rhombohedral Ni2BaGe (space group R-3m) | MACE-MPA-0 (machine-learned potential) | shear modulus (Hill average) 20.31 GPa | Young's modulus (Hill average) 54.26 GPa | elastic constant C11 135.1 GPa | elastic constant C12 56.81 GPa | elastic constant C13 12.08 GPa | elastic constant C33 89.20 GPa
tetragonal Ag5Zr (space group P4/mmm) | PET-MAD-S 1.6 (machine-learned potential) | shear modulus (Hill average) 30.10 GPa | Young's modulus (Hill average) 81.27 GPa | elastic constant C11 112.4 GPa | elastic constant C12 73.65 GPa | elastic constant C13 81.17 GPa | elastic constant C33 116.0 GPa